compound, symmetry, system, functional, remark, surface energy γ [J/m²]
monoclinic Ge2 Hf2 Pt1, No. 12, "(010) surface plane, slab thickness = 8.1 Å", r2SCAN, -, 1.93
orthorhombic Ta1 Ti3, No. 44, "(100) surface plane, slab thickness = 7.0 Å", r2SCAN, -, 2.21
trigonal Hf1 N3 Y2, No. 164, "(10-10) surface plane, slab thickness = 8.6 Å", r2SCAN, -, 2.33
CaRuCoSi2, I-4m2, "(100) surface, 10.0 Å film", PET-OMat-S (machine-learned potential), -, 1.83
Nb2NiGe2, C2/m, "(100) surface, 8.6 Å film", r2SCAN+rVV10, -, 2.22
monoclinic Ag8 Au2 In1, No. 12, "(001) surface plane, slab thickness = 12.5 Å", SevenNet-0 (machine-learned potential), -, 0.88
hexagonal Fe3 Ru1 Y2, No. 194, "(10-10) surface plane, slab thickness = 13.1 Å", r2SCAN, doubtful, 1.38
monoclinic Al2 O7 Si2, No. 12, "(010) surface plane, slab thickness = 8.1 Å", PBEsol, -, 1.33